Compound  Symmetry  lab value  Theory  Result
HfRaO$_{3}$  Pm$\bar{3}$m, no. 221  -  PBEsol  ΔE$_{f}$ -3.34 eV atom⁻¹
rubidium nickel trichloride  Pm$\bar{3}$m, no. 221  RbNiCl3 (P63/mmc): ordered moment 1.6 μB (for Ni, extrapolated to 0 K)  r²SCAN  maximum magnetic moment on an individual atom 1.53 μ_B; μ$_{0M}$ 0.00 T; energy advantage of parallel spin alignment over the best alternative arrangement -208 meV per magnetic atom